RPBE ΔSCF on r2SCAN+rVV10 geometries run on bare TiN (100) substrate, surface Ti atom (bonded to 5 N, and to I of the adsorbate; 0.1 Å below the adsorbate-free surface's top heavy atom; one of 2 alike) beside the adsorbed product of the step SiH2I2 → SiH2I* + I*, coverage 0.86 per nm² (remark: its lab check passed, but had no case like this; the program warned about the relaxation's electronic state; its calibration, in a metal, may not carry over; the product may have lower forms) finished: BE(Ti 2p3/2) relative to the Fermi edge with single-line experimental calibration = 454.92 eV
PBEsol ΔSCF on r2SCAN+rVV10 geometries run on bare C54-TiSi2(001), surface Ti atom (bonded to 8 Si, and to Cl of the adsorbate; 0.1 Å above the adsorbate-free surface's top heavy atom; one of 3 alike) beside reacted WCl6 (split into Cl3W (on Si and Ti) and 3 × Cl (on Ti)), coverage 0.64 per nm² (remark: its lab check passed, but had no case like this; the thin slab distorts; the surface is metastable, as it has a lower form; its calibration, in a metal, may not carry over; other products may be lower) finished: BE(Ti 2p3/2) relative to the Fermi edge with single-line experimental calibration = 454.18 eV
PBEsol ΔSCF on r2SCAN+rVV10 geometries run on clean (101) face of TiO2 in the anatase structure, Ti atom (bonded to 4 Cl, and to 2 O of the surface) of intact adsorbed TiCl4, coverage 0.86 per nm² (remark: its lab check passed, but had no case like this; its calibration, in a metal, may not carry over; less sure for a transition metal in a compound) finished: Ti 2p3/2 core ionization energy (relative to the vacuum level of the surface with no adsorbate, calibrated using one experimental peak) = 462.95 eV